Relaxed structures from a DFT study of these cases:
- bulk wurtzite Al0.86Sc0.14N; ordered alloy with zigzag chains of the rarer cation, stress-free
- bulk fcc Rh; stress-free
- a shorted capacitor of wurtzite Al0.86Sc0.14N (0001) between Rh(111) electrodes; 8 cation planes thick, ordered alloy with zigzag chains of the rarer cation, fcc Rh strained to fit the film, abrupt single-domain model

They can include metastable forms, forms that only their symmetry keeps from distorting, and reference structures, such as a clean host or a free molecule. Many lattices were held, and may come from another functional. Learned potentials proposed many of the starting structures, and made any amorphous part.

A periodic stack of film and electrode (48 Al, 56 N, 45 Rh and 8 Sc atoms), relaxed in r2SCAN+rVV10 with its third lattice vector free:
157
Lattice="8.3742 0 0 -4.2013 7.2682 0 -3.7053 -1.0451 30.8202" pbc="T T T"
Al 2.401 2.13 0.027
Al -1.097 6.214 0.026
N 5.351 1.065 1.889
N 2.447 2.249 1.917
N -0.612 3.065 1.882
N 4.839 4.178 1.867
N 1.8 5.17 1.867
N -1.045 6.097 1.912
N -0.147 -0.04 2.05
Sc 1.862 0.346 2.414
Al 7.105 1.408 2.501
Al 4.216 2.478 2.474
Al 1.166 3.485 2.47
Al -1.756 4.466 2.471
Al 3.559 5.451 2.48
Al 0.671 6.566 2.467
N -1.318 1.506 4.377
N 4.204 2.434 4.369
N 1.145 3.449 4.372
N -1.789 4.519 4.373
N 3.538 5.344 4.36
N 0.667 6.566 4.371
N 1.946 0.372 4.558
Sc -0.055 -0.026 4.915
Al 5.336 1.052 4.962
Al 2.432 2.161 4.957
Al -0.627 3.14 4.967
Al 4.818 4.116 4.963
Al 1.775 5.136 4.965
Al -1.105 6.191 4.96
N 2.461 2.266 6.844
N -1.049 6.095 6.844
N 5.336 1.046 6.863
N -0.591 3.084 6.865
N 4.846 4.167 6.862
N 1.798 5.177 6.858
N -0.128 -0.036 7.052
Sc 1.886 0.361 7.375
Al 0.662 6.558 7.448
Al -1.272 1.418 7.459
Al 4.221 2.473 7.455
Al 1.18 3.491 7.45
Al -1.75 4.471 7.452
Al 3.563 5.445 7.459
N -1.328 1.517 9.336
N 4.202 2.433 9.349
N 3.537 5.34 9.336
N 1.153 3.443 9.352
N -1.785 4.527 9.352
N 0.663 6.563 9.352
N 1.961 0.378 9.512
Sc -0.051 -0.018 9.84
Al 5.338 1.052 9.939
Al 2.435 2.157 9.943
Al -0.626 3.14 9.94
Al -3.556 4.119 9.94
Al 1.779 5.137 9.945
Al -1.107 6.197 9.943
N 5.339 1.048 11.844
N 2.458 2.259 11.825
N -0.593 3.082 11.839
N -3.533 4.171 11.842
N 1.798 5.179 11.839
N -1.057 6.1 11.823
N -0.136 -0.036 11.962
Sc 1.856 0.355 12.346
Al -1.259 1.403 12.426
Al 4.22 2.474 12.425
Al 1.18 3.491 12.417
Al -1.752 4.471 12.42
Al -4.808 5.469 12.429
Al 0.656 6.559 12.421
N -1.301 1.491 14.311
N 4.206 2.441 14.322
N 1.159 3.448 14.314
N -1.783 4.524 14.318
N -4.824 5.382 14.321
N 0.653 6.563 14.324
N 1.928 0.374 14.473
Al 5.345 1.049 14.89
Al 2.429 2.149 14.901
Al -0.62 3.139 14.895
Al -3.55 4.135 14.902
Al 1.781 5.138 14.903
Al -1.123 6.204 14.912
Sc -0.046 -0.009 14.952
N 5.345 1.045 16.792
N 2.462 2.263 16.768
N -0.583 3.081 16.792
N -3.518 4.187 16.819
N 1.803 5.178 16.808
N -1.076 6.116 16.786
N -0.15 -0.026 17.135
Al 4.23 2.477 17.379
Al 1.185 3.489 17.434
Al -1.716 4.472 17.445
Al 0.64 6.545 17.4
Sc 1.898 0.399 17.479
Al -1.302 1.45 17.483
Al -4.81 5.433 17.484
Rh -0.26 0.019 19.532
Rh -3.071 4.821 19.735
Rh 2.516 4.798 19.746
Rh -0.264 4.851 19.75
Rh 5.287 0.026 19.772
Rh 1.132 2.443 19.793
Rh 3.902 2.402 19.831
Rh -1.712 2.453 19.771
Rh 2.576 0.003 19.891
Rh -0.292 1.567 21.842
Rh -5.841 6.474 21.835
Rh -3.056 1.634 21.922
Rh 1.104 4.025 21.925
Rh -4.489 4.053 21.902
Rh -1.693 4.086 21.891
Rh -0.21 6.449 21.932
Rh -3.126 6.459 21.853
Rh 2.49 1.621 21.95
Rh -1.678 0.809 24.014
Rh 1.073 0.822 24.027
Rh 3.919 0.795 24.038
Rh -0.325 3.223 23.991
Rh -3.089 3.252 24.026
Rh 2.513 3.251 24.041
Rh 1.152 5.648 24.024
Rh -4.472 5.671 24.015
Rh -1.684 5.681 24.013
Rh 2.394 -0.008 26.126
Rh -0.269 4.95 26.116
Rh -0.274 -0.051 26.203
Rh -3.018 0.077 26.206
Rh -4.443 2.375 26.17
Rh -1.573 2.405 26.161
Rh 1.183 2.475 26.195
Rh -3.128 4.744 26.187
Rh -5.91 4.896 26.207
Rh 3.835 -0.669 28.208
Rh 2.541 1.523 28.237
Rh -1.559 4.06 28.175
Rh -0.112 1.531 28.281
Rh -2.901 1.774 28.308
Rh -4.699 3.931 28.312
Rh 0.999 4.22 28.277
Rh -3.161 6.206 28.301
Rh -1.692 -0.764 28.382
N 3.314 0.471 30.073
N -0.186 4.276 30.119
N 0.443 1.388 30.31
N -2.581 2.348 30.315
N -5.467 3.505 30.293
N -3.04 5.554 30.318
N -1.755 -0.689 30.516
Sc 0.415 6.189 30.719
Al 1.619 0.023 30.803
Al -4.348 2.08 30.797
Al 1.107 3.063 30.777
Al -1.957 4.076 30.794
